Simulation summary

1. WN in P63/mmc: PBEsol lattice constant a 2.826 Å, lattice constant c 5.764 Å, density 16.48 g/cm³, mean distance to the nearest neighbour 2.177 Å, mean distance from W to its 6 nearest neighbours 2.177 Å [experiment: WN (phase not stated): density = 15940 kg/m³]
2. PtSSe, sheet, two layers, parallel, Se over Se: PBE+D3(BJ) lattice constant a 3.644 Å, mean distance to the nearest neighbour 2.445 Å, height between the outermost atoms 7.421 Å, spacing of the two layers' centres 4.875 Å
3. GeBi2Te4, sheet, two layers, turned 180°, Te over a deeper Te: rev-vdW-DF2 lattice constant a 4.335 Å, mean distance to the nearest neighbour 3.040 Å, height between the outermost atoms 25.14 Å, spacing of the two layers' centres 14.07 Å
4. BiSbSe2Te, 2D sheet: PBE+D3(BJ) lattice constant a 4.142 Å, mean distance to the nearest neighbour 2.899 Å, height between the outermost atoms 7.255 Å
5. LuLaO3 in P3m1, No. 156: PBE lattice constant a 3.764 Å, lattice constant c 5.996 Å, density 8.168 g/cm³, mean distance to the nearest neighbour 2.279 Å, mean distance from La to its 7 nearest neighbours 2.488 Å
6. HfTiCN in P4/mmm, No. 123: r²SCAN lattice constant a 3.175 Å, lattice constant c 4.393 Å, density 9.461 g/cm³, mean distance to the nearest neighbour 2.197 Å, mean distance from Ti to its 6 nearest neighbours 2.229 Å
7. TiGeSi in F222, No. 22: PBE lattice constant a 4.935 Å, lattice constant b 8.471 Å, lattice constant c 8.699 Å, density 5.428 g/cm³, mean distance to the nearest neighbour 2.596 Å, mean distance from Ti to its 10 nearest neighbours 2.742 Å
8. Ti2TaNbRu4 in P4/mmm, 2 + 2 superlattice: PBEsol (remark: doubtful: differences from other cells or methods may come from unequal k-meshes, smearings or other settings) lattice constant a 3.052 Å, lattice constant c 25.36 Å, mean distance from Nb to its 14 nearest neighbours 2.895 Å, mean distance from Ta to its 14 nearest neighbours 2.871 Å
9. SnZnSe2 in Pm, No. 6: PBEsol lattice constant a 4.037 Å, lattice constant b 4.122 Å, lattice constant c 6.455 Å, density 5.529 g/cm³, mean distance to the nearest neighbour 2.529 Å, β of the conventional cell 107.0 °
10. Fe2PtPd in Pmmm: PBEsol lattice constant a 2.677 Å, lattice constant b 3.707 Å, lattice constant c 5.365 Å, density 12.88 g/cm³, mean distance to the nearest neighbour 2.648 Å, mean distance from Pt to its 12 nearest neighbours 2.657 Å
11. MoTe2, 2D sheet, bilayer, 180° twist, Te above a hollow site: rev-vdW-DF2 lattice constant a 3.550 Å, mean distance to the nearest neighbour 2.738 Å, height between the outermost atoms 10.87 Å, spacing of the two layers' centres 7.236 Å
12. InSe, sheet, two layers, turned 180°, Se over In: PBE+D3(BJ) lattice constant a 4.016 Å, mean distance to the nearest neighbour 2.655 Å, height between the outermost atoms 13.77 Å, spacing of the two layers' centres 8.391 Å
13. TlGaSeTe, sheet, two layers, parallel, Te over a hollow: PBE+D3(BJ) lattice constant a 4.071 Å, mean distance to the nearest neighbour 2.657 Å, height between the outermost atoms 13.54 Å, spacing of the two layers' centres 8.243 Å
14. tetragonal GaAgS2: PBEsol lattice constant a 5.667 Å, density 4.727 g/cm³, mean distance to the nearest neighbour 2.356 Å, mean distance from S to its 4 nearest neighbours 2.404 Å [experiment: a = 5.755, c = 10.28 Å (chalcopyrite, 298 K), density = 4.58 g/cm³]
15. PbTl2GeTe2, sheet, two layers, turned 180°, Te over Tl: PBE+D3(BJ) lattice constant a 4.463 Å, mean distance to the nearest neighbour 2.814 Å, height between the outermost atoms 21.43 Å, spacing of the two layers' centres 12.13 Å
16. CuAl2S4, sheet, two layers, parallel, S over Cu: PBE+D3(BJ) lattice constant a 3.547 Å, mean distance to the nearest neighbour 2.263 Å, height between the outermost atoms 21.00 Å, spacing of the two layers' centres 11.88 Å